First-principles data

According to DFT (PBEsol), wurtzite MgSe (-1.5% uniaxial strain along [1-100]) has a lowest zone-centre optic mode frequency (negative when imaginary) of 52.30 cm-1, a direction-averaged optical dielectric constant of 4.727 and a n_avg (long-wavelength limit, mean over directions) of 2.174. Measurements on unstrained MgSe (phase not stated) find a refractive index of 2.42 (at 589 nm). Measurements on unstrained MgSe (rock-salt, Fm-3m) find an electronic permittivity of 5.95.

At the SevenNet-0 (machine-learned potential) level, FeCoAl2 in No. 123 shows a lowest zone-centre optic mode frequency (negative when imaginary) of 170.7 cm-1.